DFT results

InBAs2 [Cm] was studied in r²SCAN, where its mean distance from the In site to its 4 nearest neighbours equals 2.574 Å.
Within r2SCAN+D3(BJ), SrIn2O4 [C2/m] is found to have a mean distance from the In site to its 4 nearest neighbours of 2.202 Å.
Within r²SCAN, AgCd2InSe4 [Cm] is found to have a mean distance from the In site to its 4 nearest neighbours of 2.633 Å.